Calculated properties

cesium copper telluride CsCu₃Te₂ (P3̄m1) by DFT (r2SCAN) => calculated band gap 1.37 eV
zinc iron selenide Zn₃FeSe₄ (Cm) by DFT (r2SCAN) => largest atomic moment 3.29 μB, magnetisation 0.00 T, lead of parallel spins over the best other order -117 meV per magnetic atom